Computed values

[SevenNet-l3i5 (machine-learned potential)] Y2SbO2 [I4/mmm]: isotropic shear modulus μ (Hill approximation) = 24.64 GPa, Hill-averaged Young's modulus = 66.66 GPa, C11 = 129.5 GPa, C12 = 89.12 GPa, C13 = 36.06 GPa, C33 = 113.5 GPa
[SOGGA] Mg₂Hg₄Se₅S [Cm]: heat of formation = -0.5 eV atom⁻¹
[hybrid DFT (HSE06)] ordered In₀.₅Ga₀.₅P₀.₅As₀.₅ [Pmn2₁]: computed VBM–CBM gap = 1.3 eV
[GFN1-xTB (tight binding)] B₅N₄P [I-4]: V/N = 7 Å³ per atom
[MACE-MPA-0 (machine-learned potential)] CaPd₂PAs [I4mm]: isotropic shear modulus μ (Hill approximation) = 24.73 GPa, Hill-averaged Young's modulus = 68.09 GPa, C11 = 134.6 GPa, C12 = 46.12 GPa, C13 = 85.05 GPa, C33 = 142.2 GPa
[DFT (PBEsol)] ilmenite-type ZnTiO₃ [R-3], ε_[0001] = +0.75%, uniaxial (remark: without LO-TO splitting): maximum zone-center phonon frequency (no LO-TO splitting) = 687 cm^-1
[optB86b-vdW] Pt₃GeSi₂ [Cm]: electronic DOS in a window of about ±0.2 eV centered on the Fermi energy = 0.382 states/eV per atom
[SOGGA] TiRu₃C [Pm-3m]: heat of formation = -0.3 eV atom⁻¹